Formula	Space group	Case	Method	Remark	Result
LaYCN2O2	P3m1	at 10 GPa	r2SCAN	-	lowest optical phonon at the zone centre (negative if imaginary) 100.3 cm⁻¹
MgScTiCSn	Pmmm, #47	-	LDA	-	density of states within about 0.4 eV of the Fermi level 0.589 states/eV per atom
Hf2Nb2CN	Cmmm	-	optB88-vdW	-	volume 15 Å³ per atom
half-Heusler HfPtGe	F-43m, #216	ε_biax = +1.6% in the (111) plane	HSE06	-	calculated band gap 1.3 eV
Sc8Zr2ZnHg	I4/mmm, #139	-	BEEF-vdW	-	density of states within about 0.4 eV of the Fermi level 1.435 states/eV per atom
CdCo2O3	P3m1, #156	-	PBEsol	not the ground state	bulk modulus 129 GPa
In4GaAs5	I-4, #82	-	r2SCAN	doubtful: the gap is so narrow that the bands may be inverted	mean electron effective mass 0.01 electron masses
Sc3AlN4	Pm-3m, #221	under an applied pressure of 5 GPa	QSGW	-	calculated band gap 1.5 eV
Hg2AlBiO6	R3, #146	-	HSE06	-	volume 13 Å³ per atom
YTlSe2	P63/mmc, #194	ε_biax = -2% in the (0001) plane	r2SCAN	-	volume 28 Å³ per atom
SrCuAsF	P4/nmm	+2.25% shear strain between [100] and [001]	r2SCAN	without LO-TO splitting	highest zone-center phonon frequency 295 cm⁻¹
ScIrCu	Cmcm, #63	-	LDA	-	volume 15 Å³ per atom